Simulation summary

1. a-SiO₂ (4.1 F/nm²), C atom (in C2H4O; bonded to H, O and C, and to O of the surface) of reacted MeCHO (inserted into a surface Si-O bond), surface concentration Γ = 0.69 nm⁻²: PBEsol ΔSCF on r2SCAN+rVV10 geometries (remark: its lab check passed, but had no case like this; one small patch, and a learned potential made the glass; the surface is metastable, as it has a lower form; other products may be lower) EB(C 1s) (adsorbate-free surface E_vac = 0, calibrated to one experimental line) 294.34 eV